Computed values

NiAs-type PtSb [P63/mmc, #194], (11-20) surface, 10.6 Å thick layer by GGA-PBEsol (remark: doubtful: it includes the strain energy of another functional's geometry) → E_surf 0.82 J m⁻²
L12 Pd3Sn, (111) surface, 7.0 Å thick layer by PET-MAD-S 1.6 (machine-learned potential) → E_surf 1.29 J m⁻²
InAlPAs [R3m, #160], (11-20) surface, 6.2 Å thick layer by SevenNet-l3i5 (machine-learned potential) → E_surf 0.57 J m⁻²
O3-KCrS2, (11-20) surface, 5.4 Å thick layer by GGA-PBEsol → E_surf 0.60 J m⁻²
Ba3Al2Si2 [Immm], (100) surface, 10.6 Å film by r2SCAN+rVV10 (remark: doubtful: it includes the strain energy of another functional's geometry) → E_surf 0.95 J m⁻²
FeCoMnNi [P4mm, #99], (110) surface, 8.2 Å thick layer by GGA-PBE → E_surf 1.99 J m⁻²
Ga-I, (010) surface, 11.6 Å thick layer by CHGNet 0.3.0 (machine-learned potential) → E_surf 0.21 J m⁻² [experimental value: Ga (Cmce): mean surface energy 0.77 J/m² (293 K)]
YVRu2 [P4/mmm], (110) surface, 8.7 Å film by GGA-PBE (remark: doubtful: it includes the strain energy of another functional's geometry) → E_surf 1.49 J m⁻²
zinc-blende CuCl [F-43m], (110) surface, 7.7 Å film by GGA-PBE → E_surf -0.02 J m⁻²
W2Mo [Fmmm], (010) surface, 4.5 Å film by GGA-PBE (remark: doubtful: it includes the strain energy of another functional's geometry) → E_surf 3.00 J m⁻²
AgCuAl [P3m1, #156], (11-20) surface, 7.0 Å thick layer by MACE-MPA-0 (machine-learned potential) → E_surf 0.96 J m⁻²
Zn5S2Te3 [R3m, #160], (11-20) surface, 6.1 Å thick layer by PET-OMat-S+D3(BJ) (machine-learned potential) → E_surf 0.44 J m⁻²
HfTi3N2 [Amm2, #38], (010) surface, 10.4 Å thick layer by PET-OMAD-S (machine-learned potential) → E_surf 2.06 J m⁻²
ScVSiGe [Pmc21], (010) surface, 5.1 Å film by GGA-PBEsol → E_surf 1.99 J m⁻²
TiSiC2 [R3m, #160], (11-20) surface, 6.3 Å thick layer by PW91 (remark: doubtful: it includes the strain energy of another functional's geometry) → E_surf 1.93 J m⁻²
Hf2ZrCN2 [I4mm, #107], (110) surface, 9.1 Å thick layer by r²SCAN → E_surf 1.65 J m⁻²
SnGe4SeTe4 [R3m, #160], (11-20) surface, 6.3 Å thick layer by GGA-PBE (remark: doubtful: it includes the strain energy of another functional's geometry) → E_surf 0.34 J m⁻²
GaAlNAs [P3m1, #156], (11-20) surface, 7.2 Å thick layer by SevenNet-l3i5 (machine-learned potential) → E_surf 0.14 J m⁻²
fcc In, (001) surface, 7.2 Å thick layer by PET-OMat-S (machine-learned potential) → E_surf 0.27 J m⁻² [experimental value: In (I4/mmm): mean surface energy 0.63 J/m² (generally measured just below melting point)]
Bi-I, (0001) surface, 3.8 Å thick layer by GGA-PBE (remark: doubtful: it includes the strain energy of another functional's geometry) → E_surf 0.10 J m⁻² [experimental value: Bi (phase not stated): mean surface energy 0.521 J/m² (512 K, in vacuum or argon)]
LuY [R-3m, #166], (10-10) surface, 6.0 Å thick layer by GGA-PBEsol → E_surf 1.20 J m⁻²
TiPdSi2 [P21/m, #11], (010) surface, 7.1 Å thick layer by PET-OMAD-S (machine-learned potential) → E_surf 1.42 J m⁻²
Ag2CuSn [Pmn21, #31], (100) surface, 9.5 Å thick layer by PET-OMat-S (machine-learned potential) → E_surf 0.62 J m⁻²
Li3As [Pm-3m, #221], (111) surface, 11.4 Å thick layer by GGA-PBE (remark: doubtful: it includes the strain energy of another functional's geometry) → E_surf 0.45 J m⁻²
Cs2NiO2 [I4/mmm, #139], (110) surface, 6.2 Å thick layer by PET-OMat-S (machine-learned potential) → E_surf 0.12 J m⁻²
TiTaNbC3 [P3m1, #156], (11-20) surface, 9.3 Å thick layer by PET-MAD-S 1.6 (machine-learned potential) → E_surf 3.68 J m⁻²
β-FeP4, (001) surface, 19.2 Å thick layer by SevenNet-0 (machine-learned potential) → E_surf 0.37 J m⁻²
rock-salt InN [Fm-3m, #225], (110) surface, 10.0 Å thick layer by PET-OMAD-S (machine-learned potential) → E_surf 1.65 J m⁻²
TiMoSi4 [F222, #22], (110) surface, 8.1 Å thick layer by LDA → E_surf 2.75 J m⁻²
rock-salt BaO [Fm-3m, #225], (110) surface, 11.9 Å thick layer by r2SCAN+D3(BJ) (remark: doubtful: it includes the strain energy of another functional's geometry) → E_surf 0.93 J m⁻²
Pd, (111) surface, 13.4 Å thick layer by MACE-MPA-0 (machine-learned potential) → E_surf 1.35 J m⁻² [experimental value: Pd (fcc, Fm-3m): mean surface energy 2.1 J/m²]
WMoSi4 [C2/m, #12], (100) surface, 15.6 Å thick layer by GGA-PBEsol → E_surf 2.71 J m⁻²